NbNiCo2 intermetallic (space group P4/mmm) | PET-OMat-S (machine-learned potential) | bulk modulus: 204 GPa
Ag2Zn3Al3 (space group R32) | PET-OMat-S (machine-learned potential) (remark: without LO-TO splitting) | top optical phonon: 339 cm-1
NiZn3 intermetallic (space group I4/mmm) | PET-OMat-S (machine-learned potential) | volume: 13.1 Å³/atom
barium palladium selenide (BaPdSe3) (space group P63/mmc) | MACE-MPA-0 (machine-learned potential) | volume: 26.0 Å³/atom
Lu4ScTl5 intermetallic (space group P4/mmm) | DFT-PBEsol | energy of formation: -0.32 eV/atom
ordered BaIn2.5Al1.5 (space group P-4m2), +1.5% (001) biaxial strain | DFT (r2SCAN) | volume: 28.0 Å³/atom
strontium lanthanum nitride (Sr5LaN4) (space group C2/m), -0.5% (100) biaxial strain | DFT (r2SCAN) (remark: doubtful: the average over energy may be far from the value at the Fermi level itself, and can even change the other way) | density of states within about 0.2 eV of the Fermi level: 0.293 states/eV per atom
magnesium silver zinc selenide (MgAgZn2Se4) (space group P1) | DFT (LDA) (remark: doubtful: it includes the strain energy of another functional's geometry) | energy relative to the I-42m order: -7.949 meV/atom
Cu3Li intermetallic (space group Pm-3m) | optB86b-vdW (remark: doubtful) | mean Fermi velocity: 7.877 10⁵ m/s
SrCrSi4O10 (space group P4/ncc) | LDA+U | largest spin moment on one atom: 3.648 μB
Cu3Co4Ag intermetallic (space group Cm) | PET-OMat-S (machine-learned potential) | energy of formation: 0.15 eV/atom
MoPt3 intermetallic (space group Pm-3m) | rev-vdW-DF2 | volume: 15.4 Å³/atom
cadmium mercury zinc telluride (Cd4HgZnTe6) (space group P3m1), ε_[0001] = +1%, uniaxial | mBEEF | calculated band gap: 0.51 eV
Ag5Al4 intermetallic (space group Immm), +2.4% equibiaxial strain in (010), other strain components zero | LAK | density of states within about 0.2 eV of the Fermi level: 0.353 states/eV per atom
titanium telluride (TiTe3) (space group P4/mmm), lattice parameters set to SnTe3 values | HSE12s | calculated band gap: 0.00 eV
indium titanium tin oxide (In3TiSn2O6) (space group C2/m), C2/m site ordering, fraction of unlike pairs = 56% | hybrid DFT (HSE06) | calculated band gap: 0.00 eV